## α-cristobalite SiO₂(101) with a single-silanol density of 4.9 nm⁻², band of the antisymmetric Hf-O stretch of OH bonded to Hf (one mode per cell) at the reacting site before the step Hf-O-H* + SiH3(NiPr2) → Hf-O-SiH3* + HNiPr2 (earlier: HfCl4 binds at O-H and loses Cl as HCl, then H2O replaces the grafted group's Cl with OH, releasing HCl (three times)), 1.6 nm² cell
PBEsol results
remark: not checked against measurements; less sure, as it couples to atoms that were held
IR intensity per cell with the field normal to the surface: 1.3 km/mol

## dimerized Si(100) slab (2×1 reconstruction, one terminal H per dimer atom), band of the rock of CH3 bonded to Al (the 3rd highest in wavenumber of 3 such; one mode per cell) at the reacting site after the step Si-H* + AlMe3 → Si-AlMe2* + CH4, 1.2 nm² cell
r2SCAN+rVV10 results
remark: not checked against measurements; this method's intensities are noisy on Si and Ge, and weak ones by twofold or more; the product may have lower forms
IR intensity per cell with the field normal to the surface: 0.1 km/mol

## hydroxylated α-Al2O3(0001), with 15.3 bridging OH per nm², band of the skeletal bend at Al bonded to six O (mixed with the antisymmetric Al-O stretch of O bonded to two Al and Hf; skeletal bend at Hf bonded to six O; one mode per cell) at the reacting site after the step O-H* + Hf(OMe)4 → O-Hf(OMe)3* + MeOH, 1.4 nm² cell
rev-vdW-DF2 results
remark: not checked against measurements; the product may have lower forms; less sure, as it couples to atoms that were held
IR intensity per cell with the field normal to the surface: 50 km/mol

## OH/H-terminated Ge(100)-(2×1) (one of each per dimer, all OH on the same side of the dimer row), band of the skeletal bend at Mo bonded to Cl and three O (mixed with the skeletal bend at Ge bonded to three Ge and O; the lower in wavenumber of 2 such; one mode per cell) at the reacting site after the step O-H* + MoO2Cl2 → O-MoO2Cl* + HCl, 1.3 nm² cell
PBEsol results
remark: not checked against measurements; the product may have lower forms
IR intensity per cell with the field normal to the surface: 0.3 km/mol

## hydroxylated m-HfO₂(1̄11) with 2.3 terminal and 2.3 bridging OH groups per nm², band of the scissor of CH2 bonded to C and S (one mode per cell) at the reacting site after the step OH* + EtSH → SEt* + H2O, 1.3 nm² cell
PBEsol results
remark: not checked against measurements; the product may have lower forms
IR intensity per cell with the field normal to the surface: 0.1 km/mol

## AlN(10-10), with one OH on each top Al and one H on each top N, band of the Al-O stretch of OH bonded to Al (one mode per cell), 0.9 nm² cell
PBEsol results
remark: not checked against measurements
IR intensity per cell with the field normal to the surface: 290 km/mol

## (0001) surface of β-Si₃N₄ bearing 6.0 NH₂ and 6.0 NH per square nanometer, band of the umbrella of CH3 bonded to Si (2 modes per cell) at the reacting site after the step N-H* + SiMe2(NMe2)2 → N-SiMe2(NMe2)* + HNMe2, 1.5 nm² cell
PBEsol results
remark: not checked against measurements; the product may have lower forms
IR intensity per cell with the field normal to the surface: 11 km/mol

## bare Ru(0001), band of the up-and-down vibration of H bonded to three Ru (one mode per cell) at the reacting site before the step NMe2* + H* → HNMe2 (earlier: HNMe2 dissociates at a bond to H), 1.0 nm² cell
PBEsol results
remark: not checked against measurements
IR intensity per cell with the field normal to the surface: 0.0 km/mol